Calculated properties

MACE-MPA-0 (machine-learned potential) predicts that SrCaHfTiO₆ (F-43m) has a mean atomic volume of 13.0 Å³/atom.

PBE predicts that In2GaAl3N6 (P3m1) has a m_h* (harmonic average over directions) of 0.663 m_0, a G_H of 83.63 GPa, a Hill-averaged Young's modulus of 213.5 GPa, a C11 of 275.8 GPa and a C12 of 102.8 GPa.

LDA predicts that Sn₂SSe (R-3m) (under biaxial strain of -2% in the (10-10) plane) (remark: without LO-TO splitting) has a maximum zone-center phonon frequency (no LO-TO splitting) of 191 1/cm.

PBE predicts that PdSe (P4₂/m) (under biaxial strain of -1.5% in the (001) plane) has a cell length a of 6.735 Å, a lattice parameter c of 7.119 Å, a volumetric mass density of 7.627 g cm⁻³, a mean nearest-neighbour distance of 2.462 Å, a min. Pd–1NN distance of 2.454 Å and a longest Pd bond length in the first coordination shell of 2.483 Å. When unstrained PdSe (B34, P42/m) is measured, a = 6.73, c = 6.91 Å. When unstrained PdSe (P42/m) is measured, the density is 7.8 g/cm³.

PBEsol gives KCaHfNbO₆ (F-43m) an effective mass of electrons of 0.49 m_0.

PBEsol predicts that PtAuSn₆Bi₂ (C2) has a calculated band-gap energy of 0.00 eV.

PBE+D3 gives a sheet of BiSbTe3 (+0.75% biaxial strain in its plane) an elastic strain energy of 0.926 meV per atom and a mean normal membrane stress (tension positive) of 0.600 N/m.

optB88-vdW predicts that PtAgCuAl (Pmmm) has a DOS within ~0.2 eV of E_F of 0.369 states/eV per atom and a mean carrier speed at the Fermi energy of 7.340 10⁵ m/s.